First-principles data

W2Si3As3Se4 (P-6)
functional: MPB, on r²SCAN+rVV10 with the gap of HSE06
least pitch of two waveguides at 1550 nm: 1012 nm

Cu2TiO4 (I41/amd)
functional: r²SCAN+U
net moment: 0.00 μB/atom

TiGeO4 (P2_12_12)
functional: HSE06
theoretical band gap: 3.81 eV

Ba2ZrTeO6 (R3m)
functional: r²SCAN
volume: 15.6 Å³/atom

β-B2O3 (Cmc2_1)
functional: r²SCAN
energy of formation: -2.53 eV/atom
expt.: B2O3 (hexagonal, P3121): formation enthalpy = -1272 kJ/mol

BeGa2O4 (I-42d)
functional: PBEsol
volume: 10.1 Å³/atom

Sc6OsCu5 (Immm)
functional: r²SCAN
density: 6.37 g/cm³
energy above competing phases: 2 meV/atom
cohesive energy: 4.63 eV/atom
states at Fermi level: 0.67 per eV per atom

RbHg3Cd3GeAs3S12 (R3)
functional: r²SCAN+rVV10
energy of formation: -0.46 eV/atom

Cr3Re2C4 (R3m), (0001) surface, no spin
functional: PBEsol
surface energy: 3.36 J/m2

β′-MoO3
functional: r²SCAN
bulk modulus: 34 GPa

CrNbO4 (P2_12_12)
functional: a learned potential, harmonic, on a structure that the potential relaxed and DFT didn't
lowest optical phonon at Γ (negative if imaginary) by a learned potential: 117 cm⁻¹
highest phonon at Γ without the LO shift by a learned potential: 825 cm⁻¹
lowest phonon among the waves that double the cell (negative if imaginary) by a learned potential: 64 cm⁻¹
most imaginary phonon (negative, or 0 if there is none) by a learned potential: 0 cm⁻¹
top of the phonon spectrum by a learned potential: 829 cm⁻¹
mean phonon frequency by a learned potential: 401 cm⁻¹

TiNi3 (P6_3/mmc)
functional: r²SCAN
net moment: 0.00 μB/atom

PtAuTe4 (P-3m1), (0001) slab
functional: r²SCAN+rVV10
work function: 4.74 eV

LaAlO3 (Imma), temperature: 300, grain: 20
functional: HSE06
lattice thermal conductivity along c at 300 K by the Boltzmann equation in HSE06: 10.41 W/(m K)
expt.: LaAlO3 (R-3c): thermal conductivity = 32 W/(m K) (single crystal, substrate at superconducting YBCO bolometer operating temperature)

NaCu5S3 (P6_322)
functional: r²SCAN+rVV10
energy of formation: -0.44 eV/atom

Ca2BiTaO6 (P2_1), temperature: 300, mass of: Bi, mass: 138.9
functional: Boltzmann equation in r²SCAN, with Bi's mass set to 138.9
mean lattice thermal conductivity at 300 K by the Boltzmann equation in r2SCAN, with one element's mass changed: 2.21 W/(m K)
lattice thermal conductivity in its best direction at 300 K by the Boltzmann equation in r2SCAN, with one element's mass changed: 2.38 W/(m K)
lattice thermal conductivity in its worst direction at 300 K by the Boltzmann equation in r2SCAN, with one element's mass changed: 2.12 W/(m K)
ratio of the best direction's lattice thermal conductivity to the worst's at 300 K by the Boltzmann equation in r2SCAN, with one element's mass changed: 1.12
mean lattice thermal conductivity with one isotope of each element at 300 K by the Boltzmann equation in r2SCAN, with one element's mass changed: 2.21 W/(m K)
mean width of the phonons, as a share of their frequency, at 300 K by the Boltzmann equation in r2SCAN, with one element's mass changed: 3.87 %

CaIrSi (Pnma), spin-orbit: if heavy
functional: the Boltzmann equation for a metal (r²SCAN, scaled by Ziman's formula, with PBEsol's spin-orbit correction)
phonon-limited resistivity at 77 K by Ziman's formula in r2SCAN, with any correction for spin-orbit coupling: 6.50 μΩ cm

kieserite-type CoSeO4·H2O
functional: r²SCAN+U
largest atomic moment: 2.62 μB
magnetisation: 0.00 T
lead of parallel spins over the best other order: -6 meV per magnetic atom

TiMnB4 (P6/mmm)
functional: r²SCAN
volume: 8.2 Å³/atom

BaCuO2(O2) (P-1)
functional: Boltzmann equation in r²SCAN+U
remark: without scattering by spins
ratio of the best direction's lattice thermal conductivity to the worst's at 300 K by the Boltzmann equation in r2SCAN+U: 1.54
lattice thermal conductivity in its worst direction at 300 K by the Boltzmann equation in r2SCAN+U: 2.12 W/(m K)
mean lattice thermal conductivity at 300 K by the Boltzmann equation in r2SCAN+U: 2.64 W/(m K)
mean lattice thermal conductivity in r2SCAN+U at 300 K in grains of 50 nm: 1.7 W/(m K)

PbTiMoO6 (P3)
functional: r²SCANh
energy of formation: -2.35 eV/atom

ZnBe5Pd2Te8 (P-4m2), temperature: 300
functional: Boltzmann equation in PET-MAD, on a structure that the potential relaxed and DFT didn't
share of the lattice thermal conductivity that is tunnelling between modes at 300 K by the Boltzmann equation in a learned potential: 1.06 %
share of the heat-carrying phonons' scattering that is by four-phonon collisions at 300 K by the Boltzmann equation in a learned potential: 9.1 %
free path beyond which half of the heat is carried at 300 K by the Boltzmann equation in a learned potential: 55.8 nm
lattice thermal conductivity along a at 300 K by the Boltzmann equation in a learned potential: 16.38 W/(m K)
lattice thermal conductivity along b at 300 K by the Boltzmann equation in a learned potential: 16.38 W/(m K)
lattice thermal conductivity along c at 300 K by the Boltzmann equation in a learned potential: 4.30 W/(m K)

(B3P4H16)(BF4) (P2_1/m), (100) slab
functional: r²SCAN+rVV10
surface energy: 0.09 J/m2

Ge3As2P (C2/m)
functional: r²SCAN+rVV10
lattice thermal conductivity along a at 300 K by the Boltzmann equation in r2SCAN: 5.94 W/(m K)
lattice thermal conductivity along b at 300 K by the Boltzmann equation in r2SCAN: 33.82 W/(m K)
lattice thermal conductivity along c at 300 K by the Boltzmann equation in r2SCAN: 7.91 W/(m K)
free path beyond which half of the heat is carried at 300 K by the Boltzmann equation in r2SCAN: 96.8 nm
mean lattice thermal conductivity with one isotope of each element at 300 K by the Boltzmann equation in r2SCAN: 18.01 W/(m K)
share of the heat-carrying phonons' scattering that is by four-phonon collisions at 300 K by the Boltzmann equation in r2SCAN: 6.4 %

Ga2GeTe4 (I4)
functional: an independent-particle absorption spectrum (r²SCAN+rVV10, shifted to HSE06's gap)
remark: by direct transitions alone, 0.57 eV above the indirect gap
photon energy at which absorption reaches 1 per μm: 1.57 eV

PbZrS3 (Pnma)
functional: r²SCAN+rVV10
energy of formation: -1.33 eV/atom

MgCd2Sb2 (I4_1/acd)
functional: r²SCAN+rVV10
density: 5.50 g/cm³
energy above competing phases: 15 meV/atom
cohesive energy: 2.21 eV/atom

NaCuO2 (P21/c)
functional: r²SCAN+U
energy of formation: -1.14 eV/atom

CuCoO2 (P4_2/mmc)
functional: r²SCAN+U
energy of formation: -1.00 eV/atom

MgWO4 (C2/m)
functional: r²SCANh
static permittivity: 8.3
expt.: MgWO4 (P2/c): static permittivity = 18 (298 K, eps11 component, 5-500 kHz)

Pb3BiNiNb3O13 (Cc)
functional: r²SCAN
energy of formation: -2.12 eV/atom

SrBiTi2O6 (Fm-3m)
functional: r²SCAN
shear modulus: 84 GPa
Young's modulus: 220 GPa